{"compound": "Ge on Ga's site with added H near the interface of Al2O3 on cation-terminated In0.5Ga0.5As(001)", "system": "3.6 Å into the In0.5Ga0.5As from interface 1, the upper cation-terminated (001) face of In0.5Ga0.5As against Al2O3", "method": "TASK", "remark": "one site in one model; one charge is only metastable; the same calculation in HSE06 missed its lab check", "(+1/0) charge transition level above the VBM of In₀.₅Ga₀.₅As [eV]": -0.05}